Calculated properties

harmonic transition-state theory on RPBE//rev-vdW-DF2 predicts that the reaction RuO2* → RuO* + O* on Ru(0001) precovered with 3.9 O per nm² (1.02 nm² cell) (remark: the layer rearranges into a higher form than its reference, and a lower one may exist; any barrier to entering the layer is left out) has a log10 of the reactive sticking probability at 300 °C, assuming no blocking by the layer of 0.0.
harmonic transition-state theory on rev-vdW-DF2 gives *MoO$_2$Cl$_2$ → *MoOCl$_2$ + *O on Mo(110) predosed with oxygen to 10.7 atoms nm⁻² (1.12 nm² cell) (remark: this method missed its lab check on clean surfaces' barriers; the layer has a lower arrangement that the search missed; the barrier may be far too high, as the path may not begin at the reactant's lowest pose; the layer rearranges into a higher form than its reference, and a lower one may exist; may be too fast, as any rise to the separated fragments isn't counted) a log10 of the reactive sticking probability at 300 °C, assuming no blocking by the layer of 0.0.
harmonic transition-state theory on rev-vdW-DF2 predicts that CH$_3$OH* dissociation to CH$_3$O* + H* on CO/Rh(111) with 6.0 CO species/nm² (1.01 nm² cell) (remark: this method missed its lab check on clean surfaces' barriers; any barrier to entering the layer is left out) has a log10 of the reactive sticking probability at 300 °C, assuming no blocking by the layer of -3.1.
harmonic transition-state theory on RPBE//rev-vdW-DF2 gives the reaction AlH3(N(CH3)3)* → AlH3* + N(CH3)3* on Al-terminated θ-CuAl2(001) precovered with 2.2 dmap per nm² (1.83 nm² cell, dmap: 1-dimethylamino-2-propoxide) (remark: the surface itself rearranges; no saddle, and the path may rise further; may be too fast, as any rise to the separated fragments isn't counted) a log10 of the reactive sticking probability at 300 °C, assuming no blocking by the layer of -10.9.
harmonic transition-state theory on r2SCAN+rVV10//rev-vdW-DF2 predicts that the reaction Si3H8* → SiH3SiH2* + SiH3* on Si-terminated tetragonal MoSi2(112) precovered with 16.9 Si per nm² (1.24 nm² cell) (remark: the same calculation in rev-vdW-DF2 missed its lab check on clean surfaces' barriers; the layer has a lower arrangement that the search missed; the surface itself rearranges; counts from the reactant's rearranged layer) has a log10 of the reactive uptake coefficient per gas-surface collision at T = 300 °C of -5.2.
harmonic transition-state theory on rev-vdW-DF2 gives HCOOH(ads) → CHOH(ads) + O(ads) on Ir(111) at a F precoverage of 11.6 nm⁻² (1.03 nm² cell) (remark: this method missed its lab check on clean surfaces' barriers; any barrier to entering the layer is left out) a log10 of the reactive sticking probability at 300 °C, assuming no blocking by the layer of -5.7.
harmonic transition-state theory on rev-vdW-DF2 gives the reaction Al(EtCp)I2* → AlI2* + (EtCp)* on Al/Co-terminated CoAl(110) (remark: this method missed its lab check on barriers; the program warned about an electronic state; the barrier may be far too high, as the path may not begin at the reactant's lowest pose) a log10 of the reactive uptake coefficient per gas-surface collision at T = 300 °C of 0.0.
harmonic transition-state theory on RPBE//rev-vdW-DF2 predicts that the elementary step AlH$_2$Cl* → AlHCl* + H* at the Al/Ir-terminated (110) surface of IrAl has a log10 of the reactive uptake coefficient per gas-surface collision at T = 300 °C of 0.0.
harmonic transition-state theory on rev-vdW-DF2 gives the reaction TiCpCl3* → Ti(cyclo[CCHCHCHCH])Cl3* + H* on Si-terminated C54-TiSi2(111) precovered with 8.8 Cl per nm² (1.36 nm² cell) (remark: this method missed its lab check on clean surfaces' barriers; the barrier may be too high, as the path starts above the reactants' lowest state; the surface itself rearranges; counts from the reactant's rearranged layer; the top may be too high, as its layer is in a higher form than the reactant's; the search may have missed a lower arrangement of the layer; may include a further rebuilding of the surface; may be too fast, as any rise to the separated fragments isn't counted) a log10 of the reactive sticking probability at 300 °C, assuming no blocking by the layer of -20.6.